Computed values

Formula, Space group, Functional, Lowest Γ-point phonon frequency excluding acoustic modes (imaginary reported as negative) [1/cm]
Pd6Ge2Si, "P-6, no. 174", PET-OMat-S (machine-learned potential), 10.30